- Mo3 S7 Se1 Sn1 (P3m1, no. 156): BEEF-vdW volume 21.1 Å³ per atom
- Na1 Rh1 Se2 (R-3m, no. 166): DFT (LDA) formation energy -0.70 eV/atom
- Pb3 Se4 Sr1 (Cmmm, no. 65): DFT (r2SCAN) density ρ 7.111 g cm⁻³, average nearest-neighbor distance 3.104 Å, a-axis lattice constant 8.786 Å, b lattice parameter 12.42 Å, cell parameter along the c axis 4.389 Å, mean Se-site bond distance (CN = 6) 3.105 Å
- Ge2 Ta1 Ti1 (P2/m, no. 10): PET-OMat-S (machine-learned potential) B0 136 GPa
- B4 Ga3 P7 (I-4m2, no. 119), pressure: 1.5 GPa: AM05 calculated bandgap energy 0.29 eV
- As1 B4 P3 (Cm, no. 8): PET-OMAD-S (machine-learned potential) Hill-averaged shear modulus GH 126.3 GPa, VRH Young's modulus 297.1 GPa, frequency of the highest optical mode at Γ in the computed cell 768.9 cm⁻¹, excess enthalpy over a mechanical mixture of P63mc BAs and P63mc BP 13.04 meV/atom, Hill-averaged Poisson ratio 0.176, Vickers hardness predicted by an empirical model 19.07 GPa
- Cu1 Ga1 La1 (Imm2, no. 44): DFT (r2SCAN) formation energy -0.51 eV/atom
- Al1 Cu2 Pd1 (F-43m, no. 216): PET-OMat-S (machine-learned potential) (remark: without LO-TO splitting) top zone-centre optical mode 270 cm⁻¹
- Ge2 Se6 Sn1 (C2/c, no. 15): DFT (r2SCAN) (remark: without LO-TO splitting) top zone-centre optical mode 303 cm⁻¹
- Mo1 S3 Sn1 Te1 (P3m1, no. 156): rVV10 frequency of the lowest Γ-point optical mode (negative values denote imaginary frequencies) 19.52 cm⁻¹
- Nb1 Ni1 Pd1 (I4mm, no. 107): WC calculated bandgap energy 0.00 eV
- Cu1 F6 Ga1 Na2 (C2/m, no. 12): r²SCAN+D4 calculated direct gap Eg,dir 2.945 eV
- Au3 Cs1 Te2 (P-3m1, no. 164): rMS-RPBEl formation energy -0.45 eV/atom
- ordered Sr3Si0.5Ge0.5O (Imm2, no. 44): MACE-MPA-0+D3(BJ) (machine-learned potential) Hill-averaged shear modulus GH 28.57 GPa, VRH Young's modulus 73.29 GPa, frequency of the highest optical mode at Γ in the computed cell 334.2 cm⁻¹, excess enthalpy over a mechanical mixture of Imma Sr3SiO and Imma Sr3GeO -3.195 meV/atom, Hill-averaged Poisson ratio 0.283, vL (polycrystal) 4.626 km/s
- Ag1 Cs1 F6 Si1 (P312, no. 149): MVS calculated direct gap Eg,dir 4.248 eV
- Al1 Mo1 Ta1 Ti3 (I4/mmm, no. 139): DFT-PBEsol near-Fermi-level density of states (DOS, window half-width ≈ 0.4 eV) 1.219 states/eV per atom, Hill-averaged shear modulus GH 46.51 GPa, VRH Young's modulus 126.2 GPa, C11 237.1 GPa, C12 92.01 GPa, C13 112.7 GPa